First-principles data

Crystal & System & Functional & Remark & Result \\
\hline
the aqueous cleavage of the B-N bond of B(NH2)2-NHB(NH2)2 (a cluster model of boron nitride) by OH⁻ & 3 further explicit waters, etchant at 1 mol/L, associative path & ωB97M-V/C-PCM//B3LYP-D4 & this method missed its lab check & Gibbs free energy barrier at 25 °C (largest rise from the reactants or any preceding minimum) 111.4 kJ mol⁻¹; log10 of the Eyring rate constant per bond (s⁻¹) at 25 °C and 1 M etchant -6.7 \\
the aqueous cleavage of the Mo-O bond of MoO2(OH)-OMoO2OH (a cluster model of MoO3) by two HF & 3 further explicit waters, etchant at 1 mol/L, its parts already together, an alternative to the lowest path found, a path on which the metal first binds the new group & ωB97M-V/C-PCM//B3LYP-D4 & this method missed its lab check; the metal has fewer neighbors than in many solids, so may react far more easily than its film; the metal may hold too few waters; ωB97M-V's barriers on metals are below measured ones; forms with a further bridge, which can be much lower, were left out & Gibbs free energy barrier at 25 °C (largest rise from the reactants or any preceding minimum) 36.5 kJ mol⁻¹ \\
reaction GeH$_2$(GeH$_3$)-GeH$_3$ + H2O (Ge-Ge cleavage, aqueous, Ge cluster model) & competing direct path, no adduct formed, not the lowest path found, 6 extra explicit waters, pure water & ωB97M-V/SMD//B3LYP-D4 & this method missed its lab check; ωB97M-V's barriers for Ge and SiGe are far above those from measured etch rates & Gibbs free energy barrier at 25 °C (largest rise from the reactants or any preceding minimum) 165.1 kJ mol⁻¹ \\
Ge-O bond-breaking step in wet etching of GeO$_2$ (modeled by the Ge(OH)$_3$-OGe(OH)$_3$ cluster) by liquid water & microsolvated by 6 additional waters, in pure water, associative channel & LC-ωPBE-D3(BJ)/SMD//B3LYP-D4 & this method missed its lab check & Gibbs free energy barrier at 25 °C (largest rise from the reactants or any preceding minimum) 40.9 kJ mol⁻¹; base-10 logarithm of the per-bond Eyring rate (s⁻¹) in neat water at 25 °C 5.6 \\